DFT results

* dinickel silicide (Pnma, No. 62), vacancy-assisted cobalt migration, Ni-substitutional, in a pair with V_Ni, axes chosen so that c > a > b: DFT-r2SCAN (remark: not checked against measurements) binding energy of the solute–vacancy pair (positive values mean binding) 0.01 eV
* HfZrO4 (Pc), N on O's site next to Si on Hf's site, polar orthorhombic phase, Hf and Zr in alternate (001) planes, charge +2, spin 1/2, on the O site with 2 Hf and 2 Zr at a mean 2.19 Å, about C1 symmetry, nucleus: O with 1 Si at 1.64 Å, 1 Hf at 2.16 Å and 1 Zr at 2.41 Å, 2.54 Å from the atom with the most spin: PBEsol on HSE06 geometries isotropic ¹⁷O HFCC -4.24 MHz, A_dip(¹⁷O) (A∥ = A_iso + 2A_dip) -3.28 MHz, ¹⁷O nuclear quadrupole coupling e²Qq/h -3.60 MHz, integrated spin magnetization in the atom's Voronoi volume 0.019 electrons
* aqueous In-P scission with OH⁻ as the etching species (InCl2(H2O)-PH2 cluster for InP), 1 M etchant, +3 explicit H2O, hydrolytic cleavage: ωB97M-V/SMD//B3LYP-D4 (remark: this method missed its lab check; includes the metal's uptake of water; the metal may hold too few waters) G_rel of the product complex (25 °C, reference: infinitely separated reactants) -19.6 kJ/mol
* N dangling bond (two Si back-bonds) carrying added H in the interface region of Si3N4 on polar GaN, GaN(0001)/a-Si3N4, Ga face, interface 1, distance 5.4 Å into a-Si3N4: DFT-HSE06 (remark: one site in one model; a lower structure may be missing; not checked against measurements) H binding energy relative to the gas-phase atom (positive when bound, E_F midway between the VBM and CBM of GaN) 4.76 eV, hydrogen binding energy referenced to the isolated atom in the n-type limit (Fermi energy at the CBM of GaN, positive if favorable) 3.35 eV
* SiO2(101) surface (α-cristobalite) bearing 4.9 OH/nm² as single silanols, reaction O-Ru(C5H5)* + O3 → O-Ru(C5H5O3)* (oxidant's insertion; following O-H* + RuCp2 → O-Ru(C5H5)* + CpH; the grafted Ru is bonded to one O and one OH of the surface), A = 1.63 nm² per surface cell: rev-vdW-DF2//r²SCAN+rVV10 (remark: not checked against measurements; a barrierless path may exist; a spin crossing wasn't calculated; its electronic state is in doubt; one determinant describes ozone poorly) transition-state energy relative to the separated reactants -0.13 eV, reverse activation barrier E_a(rev) 0.72 eV
* Ge(100)-(2×1), SH + H on every dimer, non-alternating (all SH on the same side of the dimer row), reaction S-H* + AlMe3 → S-AlMe2* + CH4 (first ligand exchange), A = 1.28 nm² per surface cell: rev-vdW-DF2//r²SCAN+rVV10 (remark: not checked against measurements) reactant adsorption energy (negative if bound) -0.72 eV, ΔE_rxn from the separated reactants to the separated products -1.97 eV, reaction energy from separated reactants to separated products, best site found -2.03 eV, reaction energy to the adsorbed product state, referenced to the separated reactants, before desorption -2.12 eV, energy required to desorb the gaseous product 0.15 eV
* surface reaction Si3H8_ad → SiH3SiH2SiH2_ad + H_ad on Si-terminated WSi2(112) (tetragonal phase) in the presence of 12.9 coadsorbed O per nm², in-plane cell area 1.24 nm²: r²SCAN+rVV10//rev-vdW-DF2 (remark: not checked against measurements; the surface itself rearranges; it may split as it lands; may include a further rebuilding of the surface) reaction energy E_rxn, non-interacting separate adsorbates -0.45 eV
* zircon-type ZrSiO4, complex of a missing oxygen atom and oxygen-site fluorine (v_O–F_O), charge -2, spin 1/2, about Cs symmetry, nucleus: Zr with 6 O at 2.11 to 2.33 Å and 1 F at 2.26 Å, 3.38 Å from the atom with the most spin: r²SCAN on HSE06 geometries (remark: hardly checked against measurements for such a metal; the orbital term is left out, and may be large; the isotropic part lacks core polarization; in a test radical the isotropic part was over 25% off the all-electron value) anisotropic component (A∥ − A_iso)/2 of the ⁹¹Zr hyperfine tensor 1.01 MHz
* diamond (carbon), substitutional technetium impurity (Tc_C), charge -1, atom: C with 3 C at 1.50 Å and 1 Tc at 1.82 Å, 1.8 Å from the defect: r²SCAN ΔSCF (remark: such values missed their lab check; one k-point can split like atoms by about 0.3 eV) C 1s binding energy shift with respect to the pristine bulk -2.79 eV, initial-state component of the carbon 1s XPS chemical shift, referenced to the defect-free host -2.59 eV, core-hole screening component of the carbon 1s XPS chemical shift vs. the defect-free crystal -0.20 eV
* tantalum (Im-3m, No. 229), vacancy-assisted rhodium migration, on the Ta sublattice, in a pair with one Ta vacancy: DFT-r2SCAN (remark: not checked against measurements) barrier to long-range 3D migration 1.82 eV, E_saddle,max (solute hops) − E_min (solute–vacancy pair) 1.82 eV, binding energy of the solute–vacancy pair (positive values mean binding) 0.31 eV
* rock-salt magnesium oxide, complex of magnesium-site lithium and magnesium-site lithium (Li_Mg–Li_Mg), charge 0, spin 1, about D2h symmetry, nucleus: Mg with 6 O at 2.07 to 2.12 Å, 2.12 Å from the atom with the most spin, mean of 4 alike: DFT-HSE06 (remark: HSE06, which gave the structure, may spread the hole too far; the isotropic part lacks core polarization) A_iso(²⁵Mg) 1.19 MHz, axial component b of the ²⁵Mg hyperfine tensor (A_∥ = A_iso + 2b) -0.11 MHz
* 4H-SiC (P63mc), Sc on Si's site next to a vacancy of Si, on the hexagonal site of Si and the quasi-cubic site of Si, net spin 2 μB at charge -1 and 3 μB at charge -2, in a metastable form at charge -1: HISS (remark: the same atoms are lower as another defect; may be a broken-symmetry spin state; the spin is unsure; the pair isn't bound at some charges; such values missed their lab check) photon energy of vertical emission on electron capture at charge -1, if radiative 1.30 eV, E_abs for electron photoemission to the conduction band from q = -2 (vertical) 1.80 eV, vertical optical emission energy, defect to valence band, charge -2 before capture 1.88 eV, Franck-Condon photoionization energy for hole release from charge -1 2.38 eV
* interstitial H near the nitrided SiO2/4H-SiC(11-20) interface, d = 2.3 Å from interface 1 into a-SiO2, bonding: 1 N (q = +1), 1 Si (q = -1): TASK (remark: one site in one model; a metastable level in HSE06; its depth differs with its charge; the same calculation in HSE06 missed its lab check) Fermi level above the 4H-SiC VBM at which charge states 0 and -1 have equal formation energy 1.01 eV
* 2H-WSe2 (P63/mmc) with F on 6.25% of the Se sites (2.0×10²¹ cm⁻³), bulk layered crystal, periodic array of neutral dopants, at the undoped r2SCAN+rVV10 lattice, site symmetry m, no spin-orbit coupling: LAK on r²SCAN+rVV10 geometries (remark: not checked against measurements; another form is close in energy, and other methods may prefer it) projection of the CBM state onto F 2.1 %, spin splitting at the bottom of the conduction band (E_minority − E_majority) 0.001 eV
* amorphous InGaZnO_x (In/Ga/Zn molar ratio 3/1/2), O atom (bonded to 1 In, 1 Ga and 2 Zn; 3.29 Å from the defect) at an O vacancy with one H 4.0 Å away (charge -1; as H on metal; the missing O was bonded to 2 In and 2 Zn; the metals nearest to the vacant site are In at 1.3 Å, In at 1.7 Å, In at 2.8 Å, Zn at 3.8 Å and Ga at 3.8 Å): LAK on r²SCAN geometries (remark: such values missed their lab check; a learned potential made the glass; metals trap two of the electrons, and in HSE06 such forms are almost never as stable as charge +1) ¹⁷O quadrupole coupling constant (C_Q) 2.50 MHz
* Sb_3 adsorbed on the (2×2) O(hcp)/Ru(0001) surface at 0.25 ML O coverage: r²SCAN+rVV10 (remark: the slab's magnetism may be an artefact; this method missed its lab check; reactions weren't searched for, so a lower one may exist) energy of the surface-bond-breaking configuration relative to the lowest-energy intact configuration -0.03 eV
* interstitial Ni in a-C:H (36 at.% H), total cell charge +1, mean over cells of the lowest-energy site: DFT-r2SCAN (remark: the glass is a bond-switching model) net Bader charge of Ni 0.64 e, M_tot 1 Bohr magnetons
* rhenium (P63/mmc, No. 194), unsupported (10-10) film with a thickness of 3.11 nm, made, N = 26 atomic layers, both surfaces ending in Re, truncated 0.80 Å above the next plane, T = 300 K, J ∥ [1-210], atomic-sphere-projected weights: DFT-r2SCAN layer-resolved ballistic conductance fraction (layer 13 from the top) 3.5 %, layer-resolved ballistic conductance fraction (layer 14 from the top) 3.5 %, layer-resolved ballistic conductance fraction (layer 15 from the top) 3.6 %, layer-resolved ballistic conductance fraction (layer 16 from the top) 3.6 %, layer-resolved ballistic conductance fraction (layer 17 from the top) 3.5 %, layer-resolved ballistic conductance fraction (layer 18 from the top) 3.5 %
* HfO2(-111) (monoclinic, hydroxylated, 2.3 terminal OH nm⁻² + 2.3 bridging OH nm⁻²), surface Hf atom (bonded to 7 O; 1.6 Å below the adsorbate-free surface's top heavy atom) beside intact adsorbed GeCl4, areal coverage of 0.76 per square nanometer: PBEsol ΔSCF on r²SCAN+rVV10 geometries (remark: its lab check passed, but had no case like this; at best metastable, as a reacted form is lower; less sure for a transition metal in a compound) Hf 4f7/2 core-level shift with respect to the substrate line 0.23 eV
* hafnium silicate (I41/amd, No. 141), complex of hafnium-site yttrium and silicon-site aluminum (Y_Hf–Al_Si), charge -1, spin 1/2, about Cs symmetry, nucleus: Hf with 8 O at 2.11 to 2.27 Å, 4.27 Å from the atom with the most spin: PBEsol on HSE06 geometries (remark: the isotropic part lacks core polarization) isotropic hyperfine coupling constant of ¹⁷⁷Hf -2.11 MHz, dipolar ¹⁷⁷Hf hyperfine coupling constant T (A∥ = a_iso + 2T) 0.17 MHz
* parallel (P) GaSe-type AlSe on PtSe2, stacked AbC BccB from bottom to top, registry given bottom first, anions in caps, strained to a shared lattice constant a: rev-vdW-DF2 (remark: not checked against measurements) valence band maximum with respect to the top-surface vacuum level -5.553 eV, conduction band edge E_c relative to the vacuum level on the upper side -4.374 eV
* zinc-blende boron nitride, complex of boron-site magnesium and boron-site beryllium (Mg_B–Be_B), charge -1, spin 1/2, about Cs symmetry, nucleus: B with 4 N at 1.49 to 1.58 Å, 1.49 Å from the atom with the most spin, mean of 2 alike: r²SCAN on HSE06 geometries ¹¹B quadrupolar coupling constant C_Q -0.45 MHz, integrated spin magnetization in the atom's Voronoi volume -0.008 electrons
* w-aluminum nitride, complex of nitrogen-site oxygen and aluminum-site hafnium (O_N–Hf_Al), charge -1, spin 1/2, about Cs symmetry, nucleus: N with 3 Al at 1.86 to 1.89 Å and 1 Hf at 2.09 Å, 2.09 Å from the atom with the most spin, mean of 2 alike: PBEsol on HSE06 geometries isotropic hyperfine parameter A_iso of ¹⁴N 0.26 MHz, ¹⁴N dipolar HFCC A_dip (A∥ = A_iso + 2A_dip) 1.30 MHz, e²Qq/h (¹⁴N) -0.77 MHz, integrated spin magnetization in the atom's Voronoi volume 0.042 electrons
* B_i at the (011) twin boundary in MnP-type NiSi, area per solute atom of 0.66 nm²: DFT-PBEsol (remark: not checked against measurements) Rice-Wang change in cleavage work per impurity atom (negative when embrittling), impurity at its minimum-energy site on either cleaved surface -1.18 eV
* amorphous InGaZnO_x (In/Ga/Zn molar ratio 5/1/3), O atom (bonded to 1 In, 1 Ga and 2 Zn; 2.79 Å from the defect) at an O vacancy (charge 0; the missing O was bonded to 2 In and 2 Zn; nearest metals Zn at 1.5 Å, In at 1.9 Å, In at 2.0 Å, Zn at 2.9 Å and Zn at 3.5 Å): HSE06 on r²SCAN geometries (remark: such values missed their lab check; a learned potential made the glass; the structure isn't a minimum in HSE06) ¹⁷O quadrupole coupling constant (C_Q) 2.67 MHz
* Janus 2H MoSSe monolayer (no substrate) with substitutional Te_S: dielectric-dependent range-separated hybrid r²SCAN lowest-energy charge state for a mid-gap Fermi level 0.00 e, only stable charge state 0.00 e
* Y on Ru's site in amorphous Ru50Zr50, mean over sites: DFT-r2SCAN (remark: not checked against measurements; a learned potential made the glass; some hops differ from the host atom's; only 2 sites gave a value; sites were chosen for an easy hop of the host's atom) energy gained on bringing a Ru vacancy from far away to a neighbouring site -0.07 eV
* wurtzite gallium nitride (P63mc, No. 186), gallium-site potassium (K_Ga), charge -1, spin 1/2, about Cs symmetry, nucleus: Ga with 4 N at 1.93 to 1.94 Å, 1.94 Å from the atom with the most spin, mean of 2 alike: PBEsol on HSE06 geometries (remark: the isotropic part lacks core polarization) ⁶⁹Ga isotropic hyperfine coupling -63.2 MHz, ⁶⁹Ga anisotropic hyperfine parameter b (A∥ = a + 2b) -1.02 MHz
* ruthenium monosilicide (Pm-3m, No. 221), vacancy-assisted rhodium migration, on the Si sublattice, in a pair with one Si vacancy: optB86b-vdW on r²SCAN geometries (remark: not checked against measurements) binding energy of the solute–vacancy pair (positive values mean binding) 0.03 eV
* GeH4 adsorbed on bare Ti(0001), coverage 0.84 per nm², reacted: split into GeH (on Ti) and 3 × H (on Ti), 3 Ge-H bonds opened: RPBE (remark: the same calculation in r2SCAN+rVV10 missed its lab check; the slab's magnetism is unchecked) energy change on reactive adsorption of the gas-phase molecule (negative if exothermic) -4.41 eV
* Si-terminated bare CoSi2(111) surface (outermost trilayer Si-Co-Si), Mo atom (bonded to O and 4 Cl, and to Si and Co of the surface) of intact adsorbed MoOCl4, areal coverage of 0.91 per square nanometer: r²SCAN ΔSCF on r²SCAN+rVV10 geometries (remark: not checked against measurements; partly dissociated, with a bond stretched by over 18%; at best metastable, as a reacted form is lower; about the mean of a spin-split line; less sure for a transition metal in a compound) vacuum-referenced Mo 3d5/2 BE shift (WF of the adsorbate-free surface added) from Mo coordinated to O and 4 Cl in MoOCl4 vapor -6.33 eV, initial-state part of the Mo 3d5/2 shift (relative to Mo bonded to O and 4 Cl in gaseous MoOCl4, after adding the adsorbate-free surface's work function) -2.94 eV, final-state (screening) part of the Mo 3d5/2 shift (relative to Mo bonded to O and 4 Cl in gaseous MoOCl4, after adding the adsorbate-free surface's work function) -3.39 eV
* Mg3CdTe4 (P-43m, No. 215), tellurium-site iodine (I_Te), chemically ordered alloy, growth conditions giving the lowest formation energy, Δμ(I) = -1.32 eV, Δμ(Te) = -1.03 eV with respect to elemental I and Te: r²SCAN+rVV10 with HSE06 band edges (remark: not checked against measurements) E_form at the VBM (q = +1) -0.95 eV, E_form at the VBM (q = -1) 4.26 eV, formation energy with the Fermi level at midgap 0.43 eV